Q: What does PBEsol ΔSCF on r2SCAN+rVV10 geometries give for a C atom (in C4H12NO3Si; bonded to 3 H and Si) of the adsorbed product of the step O-SiMe2(NMe2)* + O3 → O-SiMe(NMe2)(CH2-OOOH)* (earlier: SiMe2(NMe2)2 binds at O-H and loses NMe2 as HNMe2) on hydroxylated α-cristobalite SiO₂(101) (single silanols, 4.9 OH/nm²) (0.61 nm⁻² coverage) (remark: not checked against measurements; the product may have lower forms)?
A: The C 1s core-level binding energy minus that of C bonded to 3 H and one Si in SiMe2(NMe2)2(g) is 0.52 eV.